First-principles data

MnIn2F6 in Imma was studied in r²SCAN+rVV10, where its net moment equals 0.0 μB per atom.
ScRhGe in Pnma was studied in r2SCAN, where its net moment equals 0.0 μB per atom.